We ran DFT-PBEsol on TiMoSi2C4 (space group P3m1) (at 12 GPa) and found that its mean density of states in a window of roughly ±0.2 eV centred on EF is 0.268 states/eV per atom.

When hexagonal NbIrIn (space group P-62m, No. 189) is calculated with vdW-DF-C09, the mean density of states in a window of roughly ±0.2 eV centred on EF is 0.433 states/eV per atom.

We ran hybrid DFT (HSE06) on tetragonal Ge2C (space group I4_1/amd, No. 141) and found that its mean density of states in a window of roughly ±0.2 eV centred on EF is 0.048 states/eV per atom.

When D019 WIr3 is calculated with DFT-PBEsol (remark: doubtful), the mean density of states in a window of roughly ±0.2 eV centred on EF is 0.507 states/eV per atom.